Simulation summary

compound, system, functional, remark, result
"silicon dangling bond with two Si neighbors and one O neighbor, near the interface between Si(001) and SiO2", "1.2 Å into the Si from interface 1, total charge 0, reaction: Si• + H2O → Si-OH + H", LC-ωPBE, "one path at one site in one model; the released atom ends up bonded, not free; an end point may not be fully relaxed; more than one step, with one saddle converged; the path dips below its start; not checked against measurements", forward reaction barrier 0.69 eV
Si dangling bond backed by two C and one N near the nitrided SiO2/4H-SiC(11-20) interface, "0.6 Å into the 4H-SiC from interface 1, total charge 0, reaction: Si-H + NH3 → Si-NH2 + H2", HISS, one path at one site in one model; a lower spin state wasn't relaxed; not checked against measurements, forward reaction barrier 4.14 eV; reverse energy barrier 4.77 eV
•Si≡O3 defect near the interface of SiO2 on Si-strained Si0.75Ge0.25(001), "3.6 Å into the amorphous SiO2 from interface 2, total charge 0, reaction: Si-H + H′2 → Si-H′ + HH′", RPBE, one path at one site in one model; the same calculation in HSE06 missed its lab check, forward reaction barrier 2.19 eV; reverse energy barrier 2.69 eV; reaction energy ΔE_r (E_FS − E_IS) -0.50 eV